DFT results

Q: What does PBEsol on HSE06 geometries give for the Mg–Mg complex (Mg<sub>Al</sub>–Mg<sub>Al</sub>) in AlN (charge +1, spin 3/2, about C1 symmetry, nucleus: Mg with 4 N at 1.97 to 2.13 Å, part of the defect, 2.05 Å from the atom with the most spin) (remark: not a gapped ground state in this method; the isotropic part lacks core polarization)?
A: The isotropic hyperfine constant a(²⁵Mg) is 2.82 MHz and the anisotropic ²⁵Mg hyperfine coupling constant b (A∥ = a + 2b) is -0.43 MHz.